{"formula": "Li2MgS2", "sg": "P-3m1", "xc": "r2SCANh", "net spin moment [Bohr magnetons per atom]": 0.00}
{"formula": "La2YP2", "sg": "I4/mmm", "xc": "r2SCAN", "mass density [g/cm³]": 4.68, "cohesive energy [eV/atom]": 5.15, "density of states at the Fermi energy [per eV per atom]": 0.76}
{"formula": "orthorhombic lithium cobalt selenide LiCoSe", "sg": "Pmma, No. 51", "xc": "r2SCAN", "V/N [Å³/atom]": 15.6}
{"formula": "rhombohedral Ge2H2O3", "sg": "R-3, No. 148", "xc": "r2SCAN+D4", "mass density [g/cm³]": 3.34, "E_compound − E_competing phases [meV/atom]": 161}
{"formula": "trigonal Tm2TeO6", "sg": "P-31m, No. 162", "xc": "r2SCAN+rVV10", "E_form [eV/atom]": -2.59}
{"formula": "monoclinic rubidium aluminum sulfide RbAlS2", "sg": "C2/c, No. 15", "xc": "derived from G0W0 with the Bethe-Salpeter equation (from r2SCAN)", "calculated abs(E_g,opt − 5.2 eV) [eV]": 0.12}
{"formula": "gamma-Ag3SI", "xc": "HSE06", "calculated energy band gap [eV]": 1.47, "experiment": "Ag3SI (β, Pm-3m): optical gap 1.11 eV (298 K, annealed, photoacoustic spectroscopy)"}
{"formula": "LaLuTa2O8", "sg": "C2", "xc": "r2SCAN", "V/N [Å³/atom]": 12.8}